First-principles data

| Crystal | Space group | Case | Functional | Remark | WF [eV] |
|---|---|---|---|---|---|
| tetragonal Ag2Cu5 | I4/mmm, #139 | (100) surface plane, 5.5-Å-thick slab | HSE | - | 4.3 |
| monoclinic Mg3La4Co2 | P2/m, #10 | (110) surface plane, 6.6-Å-thick slab | HSE03 | - | 2.7 |
| Mg5In6Al | Immm | (001) surface, 20.4 Å film | r²SCAN | - | 3.9 |
| hexagonal La3Pt2In3 | P-62m, #189 | (10-10) surface plane, 6.7-Å-thick slab | AM05 | - | 2.4 |
| orthorhombic HfZrSn | Pnma, #62 | (100) surface plane, 11.7-Å-thick slab | HISS+SOC | - | 3.7 |
| TaMoFe4 | - | (10-10) surface slab, ~8 Å thick | r²SCAN | doubtful | 4.4 |
| V8Co | I4/mmm | (110) surface, 18.5 Å film | HSE | - | 5.0 |
| PdAu4Ag4 | I4/mmm | (110) surface, 12.2 Å film | AM05 | - | 4.4 |